DFT results

## BaₓSr₁₋ₓCu₂O₂ (x = 0.75) (#141), random alloy
DFT (r2SCAN) results
mean separation between nearest-neighbor barium and oxygen atoms: 2.79 Å
mean separation between nearest-neighbor strontium and oxygen atoms: 2.64 Å